LDA gives PdYCd (P-62m) (remark: doubtful: it includes the strain energy of another functional's geometry) a formation energy of -0.73 eV per atom.
PET-OMAD-S (machine-learned potential) gives CuCs2AsBr6 (P4/mmm) a formation energy of -1.06 eV per atom.
PET-OMAD-S (machine-learned potential) predicts that PbCd2Se3 (I-4m2) has a formation energy of -0.45 eV per atom.
r2SCAN+rVV10 gives 1T-CoTe2 (remark: doubtful: it includes the strain energy of another functional's geometry) a formation energy of -0.19 eV per atom. In the lab, CoTe2 (Pnnm) shows a formation enthalpy of -19.5 kcal/mol (measured at 603-723 K, corrected to 298 K with estimated heat capacity change, emf cell).